Calculated properties

## MnCuGa [P63/mmc], +1.6% biaxial strain in the (11-20) plane
DFT-PBEsol results
lowest optical phonon at the zone centre (negative if imaginary): 65.64 cm⁻¹

## RbCsTeF6 [P3, no. 143], (0001)-plane biaxial strain: +1%, cell clamped out of plane
DFT-PBEsol results
remark: without LO-TO splitting
highest zone-center phonon frequency: 504 cm-1

## HgZn7S6Te2 [P3m1]
GW (G0W0@r2SCAN) results
calculated smallest direct gap: 1.170 eV

## NiFe2Ti3 [P4/mmm, no. 123]
HISS results
density of states within about 0.4 eV of the Fermi level: 0.501 states/eV per atom

## Pt5Fe4 [I4/mmm, no. 139]
r2SCAN+SOC results
net magnetic moment: 1.64 μB/atom

## Al2GaN3 [P3m1, no. 156], (0001) in-plane biaxial strain of +2%
PET-OMat-S (machine-learned potential) results
mean lattice thermal conductivity at 300 K: 93.19 W/(m K)
lattice thermal conductivity across the c axis at 300 K: 110.0 W/(m K)
lattice thermal conductivity along the c axis at 300 K: 59.47 W/(m K)
mean lattice thermal conductivity at 300 K with a single isotope of each element: 97.58 W/(m K)

## bismuth oxytelluride (Bi2O2Te) [I4/mmm, no. 139]
DFT-PBEsol results
volume: 19.9 Å³/atom

## BaNaSF [P4/nmm, no. 129]
optB88-vdW results
hole mass (harmonic mean over directions): 1.214 m_e

## SnHfO3 [R3m], -4.5% biaxial strain in the (0001) plane, other dimensions held
DFT-PBEsol results
remark: doubtful: two programs disagree under PBEsol
static dielectric constant: 33.6

## SrBa7O8 [P-6m2, no. 187]
AK13 results
mean electron effective mass: 0.64 m_e

## YLaO2 [R-3m, no. 166]
DFT (LDA) results
elastic constant C44: 41.04 GPa
Poisson's ratio (Hill average): 0.317
longitudinal speed of sound in a polycrystal: 5.627 km/s
transverse speed of sound in a polycrystal: 2.910 km/s
elastic Debye temperature: 357.3 K

## Bi4Pt4Ti2Hf [I-42m, no. 121]
DFT-PBEsol results
elastic constant C13: 96.22 GPa
elastic constant C33: 146.2 GPa
elastic constant C44: 41.99 GPa
Poisson's ratio (Hill average): 0.352
longitudinal speed of sound in a polycrystal: 3.671 km/s
transverse speed of sound in a polycrystal: 1.753 km/s